V_S^{0} (next to 2 Ge and 1 Sn) in monoclinic SnSiGe2S4Se4 (space group Pm) (vs. pure elements, 24 atoms/cell) was studied in r2SCAN+D3(BJ), where its formation energy E_f equals 1.29 eV.
V_Ga^{0} in 3C-gallium monophosphide (Ga-rich case, periodic cell with 32 atoms) was studied in DFT (PBEsol), where its formation energy E_f equals 4.40 eV.
Within DFT (PBE), V_Na^{0} in hexagonal Na2CdSn (space group P6_3/mmc) (vs. pure elements, 32 atoms/cell) (remark: doubtful: it includes the strain energy of another functional's geometry) is found to have a formation energy E_f of 0.43 eV.
Within DFT (PBEsol), V_Ge^{0} in tetragonal WGeSi (space group I4mm) (vs. pure elements, 27 atoms/cell) is found to have a formation energy E_f of 2.15 eV.
V_N^{0} in trigonal HfZrCN (space group P3m1) (vs. pure elements, 36 atoms/cell) was studied in DFT (PBE) (remark: doubtful: it includes the strain energy of another functional's geometry), where its formation energy E_f equals 2.40 eV.
Cu_i^{0} in wurtzite cadmium(II) telluride (Te-rich case, periodic cell with 36 atoms) was studied in DFT (PBEsol) (remark: doubtful), where its formation energy E_f equals 1.72 eV.
A neutral Li interstitial in cubic BaF2 (space group Fm-3m) (24-atom cell, Ba-rich) was studied in SevenNet-l3i5+D3(BJ) (machine-learned potential) (remark: doubtful), where its formation energy E_f equals 0.70 eV.
B_i^{0} in monoclinic CuAl6 (space group C2/m) (Al-rich case, periodic cell with 35 atoms) was studied in DFT (PBE) (remark: doubtful: it includes the strain energy of another functional's geometry), where its formation energy E_f equals 1.23 eV.
Within DFT (PBEsol), V_O^{0} (6-fold site) in A-type yttrium sesquioxide (Y-rich case, periodic cell with 30 atoms) is found to have a formation energy E_f of 0.22 eV.
V_W^{0} in orthorhombic ordered W0.5Mo0.5Si2 (space group Cmme) (vs. pure elements, 36 atoms/cell) was studied in DFT (PBEsol), where its formation energy E_f equals 3.41 eV.
Within MACE-MPA-0 (machine-learned potential), V_C^{0} (next to 2 Hf and 4 Ti) in tetragonal TiHfCN (space group I-4m2) (vs. pure elements, 32 atoms/cell) is found to have a formation energy E_f of 1.39 eV.
V_O^{0} (site 4 of 4) in monoclinic ordered Ge0.25Si0.75O2 (space group P2/m) (vs. pure elements, 48 atoms/cell) was studied in DFT (PBE), where its formation energy E_f equals 6.27 eV.